First-principles data

MnAl2TiO6 (R3) (-1% biaxial strain in the (0001) plane) was studied in PBEsol+DMFT (remark: not the ground state), where its calculated band gap equals 3.32 eV.
Within TM, orthorhombic V₅B₆ (Cmmm) is found to have a density of states within about 0.4 eV of the Fermi level of 0.372 states/eV per atom.